{"compound": "Ca2IrPt3Si4", "space_group": "P-4m2", "system": "V(Si)^{0} (site 2 of 3), pure-element reservoirs, 30-atom supercell", "method": "hybrid DFT (HSE06)", "remark": "doubtful: it includes the strain energy of another functional's geometry", "defect formation energy [eV]": 1.5}
{"compound": "PuPd2Si2", "space_group": "Fmmm", "system": "neutral N interstitial, 30-atom cell, from the pure elements", "method": "DFT-PBEsol", "defect formation energy [eV]": -0.8}
{"compound": "AgHf2NZr", "space_group": "P4/mmm", "system": "Hf(Zr)^{0}, pure-element reservoirs, 30-atom supercell", "method": "hybrid DFT (HSE06)", "remark": "doubtful: it includes the strain energy of another functional's geometry", "defect formation energy [eV]": 0.1}
{"compound": "CsClF2", "space_group": "Pnnm", "system": "neutral Cl vacancy, 32-atom cell, from the pure elements", "method": "DFT (r2SCAN)", "defect formation energy [eV]": 2.2}
{"compound": "Ca2GaGe4Zn3", "space_group": "P-4m2", "system": "C(i)^{0}, pure-element reservoirs, 30-atom supercell", "method": "DFT (r2SCAN)", "defect formation energy [eV]": 2.5}
{"compound": "Ga3Mg", "space_group": "Pm-3m", "system": "V(Ga)^{0}, Ga-rich limit, 32-atom supercell", "method": "DFT-PBEsol", "defect formation energy [eV]": 0.5}
{"compound": "As3Cs2", "space_group": "Fmmm", "system": "As(i)^{0}, Cs-rich limit, 30-atom supercell", "method": "r2SCAN+D4", "remark": "doubtful: it includes the strain energy of another functional's geometry", "defect formation energy [eV]": 1.9}
{"compound": "Co2FeZr", "space_group": "C2/m", "system": "V(Zr)^{0} (20-fold site), pure-element reservoirs, 36-atom supercell", "method": "DFT-PBEsol", "remark": "doubtful: it relaxed to a cell whose proportions differ from the given one's by over 8%", "defect formation energy [eV]": 4.3}
{"compound": "AuCu14Zn", "space_group": "Amm2", "system": "V(Cu)^{0} (site 1 of 7), pure-element reservoirs, 48-atom supercell", "method": "r2SCAN+SOC", "remark": "doubtful: it includes the strain energy of another functional's geometry", "defect formation energy [eV]": 1.2}
{"compound": "NbRu2Zr", "space_group": "Fm-3m", "system": "Ru(Nb)^{0}, pure-element reservoirs, 32-atom supercell", "method": "SevenNet-l3i5 (machine-learned potential)", "defect formation energy [eV]": 0.3}
{"compound": "MgB2C2", "space_group": "Pnnm", "system": "neutral C interstitial, 60-atom cell, from the pure elements", "method": "rMS-RPBEl", "remark": "doubtful: it includes the strain energy of another functional's geometry", "defect formation energy [eV]": 4.4}
{"compound": "Sr2MgIr3Sb4", "space_group": "P-4m2", "system": "neutral Sb vacancy (site 1 of 3), 30-atom cell, from the pure elements", "method": "rev-vdW-DF2", "remark": "doubtful: it includes the strain energy of another functional's geometry", "defect formation energy [eV]": 1.9}